Calculated properties

Formula, Space group, Theory, Remark, Largest atomic moment [μB], Magnetisation [T], Lead of parallel spins over the best other order [meV per magnetic atom]
CrMo7Te16, P-6m2, r2SCAN+rVV10, the magnetic order is undecided, 2.37, 0.00, 0.0